DFT results

WMo2ReS8 (space group Cm), sheet, 1 layer; MACE-MPA-0 (machine-learned potential) (remark: doubtful: it includes the strain energy of another functional's geometry); formation energy -0.7 eV per atom
tetragonal V7Ru (space group I4/mmm), (100) surface, 4.2 Å film; HSE12; computed band gap 0.0 eV